{"compound": "Mg2Zn3Se2Te3 (11-20) surface", "space_group": "#160", "system": "d_slab = 8.5 Å", "method": "DFT-LDA", "theoretical band gap [eV]": 1.9}